With r2SCAN+rVV10 with HSE06 band edges, we obtain for a Ga-on-In antisite ($\mathrm{Ga_{In}}$) in luzonite-type GaIn$_3$As$_4$ (space group P$\bar{4}$3m, No. 215) (growth conditions giving the lowest defect formation energy) a defect formation energy at mid-gap of 0.07 eV.

Calculations on O vacancy in Si2ON2 (space group Cmc21) (in the growth that favours it most) with r2SCAN with HSE06 band edges (remark: further charges may be stable) yield a defect formation energy at mid-gap of 1.29 eV.

With r2SCAN+rVV10 with HSE06 band edges, we obtain for Te vacancy in Mg2TeSe (space group I-42d) (in the growth that favours it most) (remark: further charges may be stable) a defect formation energy at mid-gap of 1.77 eV.

With r2SCAN with HSE06 band edges, we obtain for Ca-site La ($\mathrm{La_{Ca}}$) in monoclinic Bi$_2$CaO$_4$ (space group C2/c, No. 15) (8f (0.05, 0.1, 0.42), growth conditions giving the lowest defect formation energy) a defect formation energy at mid-gap of -0.38 eV.

Calculations on the Rb vacancy ($\mathrm{V_{Rb}}$) in rhombohedral SmRbO$_2$ (space group R$\bar{3}$m, No. 166) (growth conditions giving the lowest defect formation energy) with r2SCAN with HSE06 band edges (remark: further charges may be stable) yield a defect formation energy at mid-gap of 0.01 eV.

Calculations on the Ir vacancy ($\mathrm{V_{Ir}}$) in monoclinic IrSbP (space group P2$_1$/c, No. 14) (growth conditions giving the lowest defect formation energy) with r2SCAN with HSE06 band edges (remark: further charges may be stable) yield a defect formation energy at mid-gap of 4.19 eV.

With r2SCAN with HSE06 band edges, we obtain for the Sm vacancy ($\mathrm{V_{Sm}}$) in orthorhombic Mo$_2$SmRbO$_8$ (space group Pbcn, No. 60) (growth conditions giving the lowest defect formation energy) (remark: further charges may be stable) a defect formation energy at mid-gap of 4.64 eV.

Calculations on Se vacancy in 3R-MoSeS (space group R3m) (in the growth that favours it most) with r2SCAN+rVV10 with HSE06 band edges yield a defect formation energy at mid-gap of 1.53 eV.

With r2SCAN+rVV10 with HSE06 band edges, we obtain for Bi-site Te ($\mathrm{Te_{Bi}}$) in tetragonal Bi$_3$Ca$_5$F (space group I4/mcm, No. 140) (Wyckoff position 8h (0.34, 0.84, 0), at the chemical potential limit most favourable to the defect) a defect formation energy at mid-gap of 0.16 eV.

Calculations on P-site S ($\mathrm{S_{P}}$) in monoclinic SrP$_2$ (space group P2$_1$/c, No. 14) (lattice site 4e (0.29, 0.63, 0.93), growth environment where the defect forms most readily) with r2SCAN with HSE06 band edges yield a defect formation energy at mid-gap of 2.32 eV.

Calculations on the Ta vacancy ($\mathrm{V_{Ta}}$) in monoclinic Ta$_2$Ca$_4$O$_9$ (space group P2$_1$/c, No. 14) (lattice site 4e (0.17, 0.51, 0.34), growth environment where the defect forms most readily) with r2SCAN with HSE06 band edges yield a defect formation energy at mid-gap of 4.22 eV.

Calculations on S-site N ($\mathrm{N_{S}}$) in chalcopyrite AlCuS$_2$ (growth conditions giving the lowest defect formation energy) with r2SCAN with HSE06 band edges yield a defect formation energy at mid-gap of 1.24 eV.

Calculations on O-site F ($\mathrm{F_{O}}$) in monoclinic NbAlO$_4$ (space group C2/m, No. 12) (4i site at (0.14, 0, 0.03), under the growth conditions most favorable for the defect) with r2SCAN with HSE06 band edges yield a defect formation energy at mid-gap of -0.71 eV.

Calculations on Zn-site Cu ($\mathrm{Cu_{Zn}}$) in B4 ZnO (growth conditions giving the lowest defect formation energy) with r2SCAN with HSE06 band edges yield a defect formation energy at mid-gap of 0.87 eV.

With r2SCAN with HSE06 band edges, we obtain for Zn vacancy in Zn2SiO4-III (space group Pnma) (in the growth that favours it most) a defect formation energy at mid-gap of 3.53 eV.

With r2SCAN+rVV10 with HSE06 band edges, we obtain for Mg on Sn's site in SnTe (space group Pnma) (in the growth that favours it most) a defect formation energy at mid-gap of 0.74 eV.